Task: estimate the r²SCAN+rVV10 result for NiHfSe4 [P2_1/m].
Answer: formation energy -0.83 eV/atom

Q: What does DFT-HSE06 give for Sb5O7F9 [P1]?
A: The magnetic moment is 0.00 μB/atom.

Q: What does r²SCAN+rVV10 give for Pt2Se [P-1]?
A: The density is 14.72 g/cm³, the energy above competing phases is 21 meV/atom, the cohesive energy is 5.23 eV/atom and the states at Fermi level is 0.45 per eV per atom.

Task: estimate the DFT-r2SCAN result for Mn6FeIr4Ga [I-4m2].
Answer: volume 13.8 Å³/atom

Task: estimate the DFT-r2SCAN result for CrRu4Ga3 (001) [I4/mmm].
Answer: surface energy 2.52 J/m2

Task: estimate the DFT-r2SCAN result for CaBe5P4 (201) [P2/m].
Answer: surface energy 0.49 J/m2

Q: What does r²SCAN+U give for AlMo3O6 [R-3]?
A: The formation energy is -2.27 eV/atom.

Q: What does DFT-r2SCAN give for CuGaAs2Se2 [Cm]?
A: The formation energy is -0.26 eV/atom.